Calculated properties

* chalcopyrite Ga₀.₅Al₀.₅As(110) surface, 10.0 Å film: DFT-LDA (remark: doubtful: it includes the strain energy of another functional's geometry) surface energy 0.9 J/m²
* W5Mo3 (space group P4/mmm), (110) surface, 4.4 Å film: GGA-PBEsol computed band gap 0.0 eV
* rhombohedral CuScOS (space group R-3m), substitutional Se impurity at the O site (Se_O), 1 in 8: GGA-PBEsol substitution energy 5.2 eV
* triclinic ordered PtS₀.₂₅Se₁.₂₅Te₀.₅ (space group P1), neutral interstitial Se (Seᵢ), 24-atom cell: r²SCAN+rVV10 largest shift of a host atom 0.815 Å
* Mg2InN (space group R-3m): optB88-vdW (remark: doubtful) density of states within about 0.4 eV of the Fermi level 0.230 states/eV per atom
* orthorhombic Pd₃Ag₄ intermetallic (space group Immm), (100) facet, 4.2 Å film: HSE computed band gap 0.0 eV
* monoclinic MgY₃Ni₈ intermetallic (space group Cm), neutral Y vacancy (V_Y) (next to 3 Mg, 12 Ni and 1 Y), 36-atom cell, from the pure elements: r²SCAN formation energy 2.2 eV
* In4Al3As4Sb3 (space group Imm2), neutral As vacancy (site 3 of 4), 28-atom cell: HSE (remark: doubtful: a missing or small moment may come from starting with too little spin, or none) computed widest gap near the Fermi level 0.206 eV, computed gap between filled and empty levels 0.000 eV, net spin moment of the cell 0.000 μB, largest spin moment on one atom 0.000 μB